- Li2ZnC6As (P-6m2): r2SCAN mass per unit volume 3.16 g/cm^3, cohesive energy per atom 5.47 eV/atom, electronic DOS g(EF) 0.187 per eV per atom
- strontium vanadium oxide (Sr3VO5) (P4/ncc): r2SCAN mass per unit volume 4.68 g/cm^3, energy relative to competing phases 40 meV per atom, cohesive energy per atom 5.68 eV/atom
- indium chloride (InCl) (Pa-3): r²SCAN+rVV10 mass per unit volume 4.53 g/cm^3, cohesive energy per atom 2.94 eV/atom [measured: InCl (P213): cohesive energy = 2.95 eV per atom; InCl (cubic, P213): density = 4.19 g/cm³ (298 K)]
- cesium lithium tungsten selenide (CsLiWSe4) (I-4): r²SCAN+rVV10 mass per unit volume 4.92 g/cm^3, cohesive energy per atom 4.00 eV/atom
- Zn16PbGe15Sb31I (P1): HSEsol mass per unit volume 5.71 g/cm^3
- Nd2SeS2 (Pnma): HSE06+D3 mass per unit volume 6.10 g/cm^3, energy relative to competing phases -10 meV per atom
- TaO(PO4) (Pnma): r2SCAN mass per unit volume 4.75 g/cm^3, energy relative to competing phases -181 meV per atom, cohesive energy per atom 6.43 eV/atom
- rubidium thulium hafnium selenide (RbTmHfSe4) (P-1): r²SCAN+rVV10 mass per unit volume 5.68 g/cm^3, energy relative to competing phases -13 meV per atom